First-principles data

Q: What does r²SCAN give for KScO2 (R-3m) (at 300 K)?
A: The median free path (heat carriers) is 16 nm, the median speed (heat carriers) is 4.0 km/s and the median lifetime (heat carriers) is 4.4 ps.